compound  symmetry  case  theory  remark  ¹⁹⁷Au Fermi contact term a_iso [MHz]  dipolar part T of the ¹⁹⁷Au hyperfine coupling (A∥ = a_iso + 2T) [MHz]
diamond cubic elemental silicon  Fd-3m, No. 227  iron at an interstitial site adjacent to gold at a substitutional site, charge 0, spin 3/2, about Cs symmetry, nucleus: Au with 4 Si at 2.33 to 2.47 Å and 1 Fe at 2.56 Å, part of the defect, 2.56 Å from the atom with the most spin  PBEsol on HSE06 geometries  transition-metal guests' couplings missed their lab check; another electronic state than HSE06's; not a gapped ground state in this method  15.2  1.89
4H-carborundum  -  gold at an interstitial site, 4H polytype, charge +2, spin 1/2, about Cs symmetry, nucleus: Au with 4 C at 2.04 to 2.38 Å and 1 Si at 2.31 Å, part of the defect, 2.1 Å from the atom with the most spin  DFT-HSE06  transition-metal guests' couplings missed their lab check; rough, as it's sensitive to the k-mesh; the orbital term is left out, and may be large  -25.9  22.3